trigonal Co2Pd [P-3m1] was studied in LDA (VWN), where its average DOS within approximately ±0.2 eV of the Fermi level equals 0.868 states/eV per atom, its Fermi-surface average of vF equals 3.785 10⁵ m/s, its spin polarisation near the Fermi level equals -58.01 % and its maximum atom-resolved spin moment equals 1.760 μ_B.
Within WC+SOC, cubic In (indium) [Pm-3m] is found to have an average DOS within approximately ±0.2 eV of the Fermi level of 0.564 states/eV per atom and a Fermi-surface average of vF of 12.91 10⁵ m/s.
Within GGA-PBEsol, monoclinic TaNb3Si3Ge [Pm] (remark: doubtful: the cells may differ in a second way, such as a distortion that only some of them made, so their differences needn't come from the stated change) is found to have an average DOS within approximately ±0.2 eV of the Fermi level of 0.458 states/eV per atom.
B2 ZnPd [Pm-3m] was studied in GGA-PBE, where its average DOS within approximately ±0.2 eV of the Fermi level equals 0.434 states/eV per atom and its Fermi-surface average of vF equals 6.557 10⁵ m/s.
Within GGA-PBE, orthorhombic CaPbRu2O6 [Imm2] (on the lattice of SrPbRu2O6) is found to have an average DOS within approximately ±0.2 eV of the Fermi level of 0.590 states/eV per atom, a spin polarisation near the Fermi level of -37.67 % and a maximum atom-resolved spin moment of 1.234 μ_B.
Within r²SCAN, orthorhombic TiNiGe2 [Pmn21] is found to have an average DOS within approximately ±0.2 eV of the Fermi level of 0.391 states/eV per atom.
Within GGA-PBEsol, orthorhombic MoNbAg2Al4 [Pmm2] (-0.8% biaxial strain in the (100) plane) is found to have an average DOS within approximately ±0.2 eV of the Fermi level of 0.603 states/eV per atom, a strain-induced change in total energy of 0.961 meV/atom and an average in-plane normal stress (+ tensile, − compressive) of -1.091 GPa.
Within GGA-PBEsol, orthorhombic CoCu3 [Pmmm] (+2% biaxial strain in the (001) plane) is found to have an average DOS within approximately ±0.2 eV of the Fermi level of 0.905 states/eV per atom, a Fermi-surface average of vF of 2.921 10⁵ m/s, a spin polarisation near the Fermi level of -64.51 %, a maximum atom-resolved spin moment of 1.486 μ_B and an average in-plane normal stress (+ tensile, − compressive) of 6.293 GPa.
AuAg2CuIn [R3m] (at 4 GPa) was studied in GGA-PBEsol (remark: doubtful), where its average DOS within approximately ±0.2 eV of the Fermi level equals 0.265 states/eV per atom.
A 2D sheet of Hg2Ga2SSe3 (on the lattice of In2Ga2SSe3) was studied in GGA-PBE, where its average DOS within approximately ±0.2 eV of the Fermi level equals 0.608 states/eV per atom.
Within GGA-PBEsol, orthorhombic Sn7Si3 [Imm2] is found to have an average DOS within approximately ±0.2 eV of the Fermi level of 0.506 states/eV per atom.
Within GGA-PBEsol, NiAl7 [P-6m2] (+1.5% biaxial strain in the (0001) plane) is found to have an average DOS within approximately ±0.2 eV of the Fermi level of 0.388 states/eV per atom, a strain-induced change in total energy of 3.544 meV/atom and an average in-plane normal stress (+ tensile, − compressive) of 2.371 GPa.
Within GFN1-xTB (tight binding), SiC [P-6m2] is found to have an average DOS within approximately ±0.2 eV of the Fermi level of 0.404 states/eV per atom, a Fermi-surface average of vF of 5.699 10⁵ m/s and a total-energy difference E − E_R3m of 1355 meV/atom.
Within WC, rhombohedral W2CSi [R-3m] (at 1.5 GPa) is found to have an average DOS within approximately ±0.2 eV of the Fermi level of 0.546 states/eV per atom and a Fermi-surface average of vF of 5.056 10⁵ m/s.
Within PW91, rhombohedral PbSiGe2 [R3m] (-3% uniaxial strain along [1-100], other dimensions held) is found to have an average DOS within approximately ±0.2 eV of the Fermi level of 0.158 states/eV per atom, a Fermi-surface average of vF of 6.468 10⁵ m/s, a strain-induced change in total energy of 6.740 meV/atom and a uniaxial stress (tension positive) of -2.617 GPa.
LiIr [P-6m2] (+6.75% shear strain between [0001] and [11-20]) was studied in LDA (VWN), where its average DOS within approximately ±0.2 eV of the Fermi level equals 0.631 states/eV per atom.
YCu [Pm-3m] was studied in optB86b-vdW, where its average DOS within approximately ±0.2 eV of the Fermi level equals 0.591 states/eV per atom and its Fermi-surface average of vF equals 5.794 10⁵ m/s.
Within GGA-PBE, tetragonal MnCoNi4Al4 [P4mm] (+2% biaxial strain in the (001) plane) is found to have an average DOS within approximately ±0.2 eV of the Fermi level of 0.532 states/eV per atom, a spin polarisation near the Fermi level of -2.81 %, a maximum atom-resolved spin moment of 3.274 μ_B, a strain-induced change in total energy of 5.337 meV/atom and an average in-plane normal stress (+ tensile, − compressive) of 3.253 GPa.
AgIn2 [R3m] (at 2 GPa) was studied in SCAN, where its average DOS within approximately ±0.2 eV of the Fermi level equals 0.352 states/eV per atom.
Cd5SeTe4 [I4/mmm] (+2% uniaxial strain along [110], other dimensions held) was studied in LDA, where its average DOS within approximately ±0.2 eV of the Fermi level equals 0.455 states/eV per atom.
Within GGA-PBEsol, tetragonal Ta2Nb2CN3 [I4/mmm] (+3% biaxial strain in the (001) plane, other dimensions held) is found to have an average DOS within approximately ±0.2 eV of the Fermi level of 0.482 states/eV per atom, a strain-induced change in total energy of 46.67 meV/atom and an average in-plane normal stress (+ tensile, − compressive) of 21.95 GPa.
rhombohedral TaNbW5Mo [R3m] (+0.8% biaxial strain in the (0001) plane) was studied in GGA-PBEsol (remark: doubtful), where its average DOS within approximately ±0.2 eV of the Fermi level equals 0.387 states/eV per atom.
Within r²SCAN, Heusler MnCo2Si is found to have an average DOS within approximately ±0.2 eV of the Fermi level of 0.282 states/eV per atom, a Fermi-surface average of vF of 5.671 10⁵ m/s, a spin polarisation near the Fermi level of 99.24 % and a maximum atom-resolved spin moment of 3.079 μ_B. When MnCo2Si (Fm-3m) is measured, the ordered moment is 3.57 μB (Heusler, for Mn).
orthorhombic TiNbAl6 [Cmmm] was studied in r²SCAN, where its average DOS within approximately ±0.2 eV of the Fermi level equals 0.294 states/eV per atom.
orthorhombic RhCu [Cmmm] was studied in GGA-PBEsol, where its average DOS within approximately ±0.2 eV of the Fermi level equals 1.265 states/eV per atom and its Fermi-surface average of vF equals 3.469 10⁵ m/s.
Within LDA, rhombohedral Hf2FePt3 [R-3m] is found to have an average DOS within approximately ±0.2 eV of the Fermi level of 0.949 states/eV per atom, a spin polarisation near the Fermi level of -60.60 % and a maximum atom-resolved spin moment of 1.957 μ_B.
monoclinic Zn2PbSn [Pm] (-1% biaxial strain in the (001) plane) was studied in GGA-PBEsol, where its average DOS within approximately ±0.2 eV of the Fermi level equals 0.402 states/eV per atom and its Fermi-surface average of vF equals 11.16 10⁵ m/s.
orthorhombic Ru3Ir [Pmm2] was studied in GGA-PBE, where its average DOS within approximately ±0.2 eV of the Fermi level equals 0.856 states/eV per atom.
trigonal PtCu2Al6 [P-3m1] was studied in GGA-PBEsol, where its average DOS within approximately ±0.2 eV of the Fermi level equals 0.301 states/eV per atom.
Within GGA-PBE, cubic Li2NiIn [F-43m] (+1.2% biaxial strain in the (111) plane) is found to have an average DOS within approximately ±0.2 eV of the Fermi level of 0.463 states/eV per atom and a Fermi-surface average of vF of 6.821 10⁵ m/s.
orthorhombic TiAlAs [Fdd2] was studied in GGA-PBE, where its average DOS within approximately ±0.2 eV of the Fermi level equals 0.356 states/eV per atom.
Ga3NPAs [Cm] (+2% biaxial strain in the (001) plane) was studied in GGA-PBE, where its average DOS within approximately ±0.2 eV of the Fermi level equals 0.010 states/eV per atom.